Computed values

Hf2CN (Pmmn) by r²SCAN -> ρ 13.19 g cm⁻³, mean nearest-neighbour distance 2.269 Å, cell length a 3.246 Å, lattice parameter b 4.571 Å, c-axis lattice parameter 6.502 Å, average Hf-site bond length (6 nearest neighbors) 2.294 Å
BaHSBr (P63mc, No. 186) by r²SCAN -> ρ 3.470 g cm⁻³, mean nearest-neighbour distance 2.265 Å, cell length a 5.232 Å, c-axis lattice parameter 10.11 Å, average Br-site bond length (13 nearest neighbors) 3.624 Å
In2BN2As (P3m1, No. 156) by r²SCAN -> ρ 6.021 g cm⁻³, mean nearest-neighbour distance 1.932 Å, cell length a 3.293 Å, c-axis lattice parameter 20.17 Å, mean distance between the B site and its first-shell neighbors 1.471 Å
BaAu2Te2 (P-3m1) by r2SCAN+D3(BJ) -> ρ 8.536 g cm⁻³, mean nearest-neighbour distance 2.886 Å, cell length a 4.713 Å, c-axis lattice parameter 7.952 Å, average Ba-site bond length (12 nearest neighbors) 3.557 Å
Ti2Ru5Ir (Amm2) by r²SCAN -> ρ 11.71 g cm⁻³, mean nearest-neighbour distance 2.632 Å, cell length a 4.302 Å, lattice parameter b 5.460 Å, c-axis lattice parameter 9.576 Å, average Ti-site bond length (12 nearest neighbors) 2.707 Å
RuCu (P4mm, No. 99) by r²SCAN -> ρ 10.77 g cm⁻³, mean nearest-neighbour distance 2.552 Å, cell length a 2.664 Å, c-axis lattice parameter 10.73 Å, average Ru-site bond length (12 nearest neighbors) 2.627 Å
hcp Pt (P63/mmc) by r²SCAN -> ρ 21.02 g cm⁻³, mean nearest-neighbour distance 2.733 Å, cell length a 2.733 Å, c-axis lattice parameter 4.763 Å, average Pt-site bond length (12 nearest neighbors) 2.795 Å [expt.: Pt (cubic, Fm-3m): density 21.5 g/cm³ (298 K)]
BeMgSn2P4 (I-42m) by r²SCAN -> ρ 3.683 g cm⁻³, mean nearest-neighbour distance 2.319 Å, cell length a 5.680 Å, c-axis lattice parameter 11.03 Å, mean distance between the P site and its first-shell neighbors 2.195 Å